First-principles data

Task: estimate the DFT-r2SCAN result for Y3BeCrS7 [P6_3].
Answer: minimum beryllium–sulfur bond distance d_min 2.11 Å, minimum chromium–sulfur bond distance d_min 2.39 Å and minimum yttrium–sulfur bond distance d_min 2.67 Å